Calculated properties

With WC, we obtain for VMoN2 (space group P4/mmm) (remark: doubtful) a spin polarisation in the vicinity of the Fermi level of 13.71 % and a largest atomic spin magnetic moment of 0.485 μB.
Calculations on ZnMg3O4 (space group Cmmm) with optB86b-vdW yield a calculated energy band gap of 3.4 eV.
Calculations on InGa3P3As (space group Cm) (-3% biaxial strain in the (001) plane) with LDA yield an electron band mass of 0.10 m0.
With SevenNet-0 (machine-learned potential), we obtain for Al2In3As5 (space group Cm) a volume of 27 Å^3/atom.